We ran r2SCAN + spin-orbit coupling + Boltzmann transport with a constant relaxation time on CaRh2P2 (I4/mmm) (r2SCAN structure) (remark: the same calculation in r2SCAN missed its lab check on Hall coefficients for a constant mean free path; so anisotropic that a polycrystal's value can lie far from the mean) and found that its low-field Hall coefficient R0 for H ∥ a at T = 295 K is -1.24 ×10⁻¹⁰ m³/C, its low-field ordinary RH (295 K, H ∥ c) is 1.21 ×10⁻¹⁰ m³/C and its low-field ordinary Hall constant at 295 K, averaged over field directions (positive if hole-like) is -0.425 ×10⁻¹⁰ m³/C.

We ran PBEsol + Boltzmann transport with a constant mean free path on In₃Rh (#136) (r2SCAN structure) (remark: the same calculation in r2SCAN missed its lab check) and found that its apparent carrier concentration from the magnitude of the mean Hall coefficient at 295 K is 1.85 ×10²² cm⁻³ and its Hall mobility μH at 295 K per nanometer of mean free path is 0.819 cm²/(V s).

When an O atom (bonded to 1 In and 2 Ga; 3.94 Å from the defect) at an O vacancy (charge 0; the missing O was bonded to 2 In and 2 Ga; nearest metals In at 2.1 Å, In at 2.1 Å, Ga at 2.1 Å, Ga at 2.4 Å and In at 3.5 Å) in amorphous In-Ga-Zn-O (In:Ga:Zn = 3:2:1) is calculated with r2SCAN (remark: such values missed their lab check; a learned potential made the glass), the C_Q(¹⁷O) is 2.92 MHz and the electric field gradient asymmetry parameter is 0.43.

We ran r2SCAN-D4/SMD//B3LYP-D4 with 12 explicit outer waters on the reaction [Co(C₃H₂O₄)(H₂O)₄] + C₃H₂O₄²⁻ ⇌ [Co(C₃H₂O₄)₂(H₂O)₂]²⁻ + 2 H₂O in aqueous solution (ligand, in any protonation state: malonate) (remark: the same calculation in ωB97M-V/SMD missed its lab check; the method's mean absolute error on like measurements is 1.9 log units) and found that its log10 K_assoc at T = 25 °C is 4.0.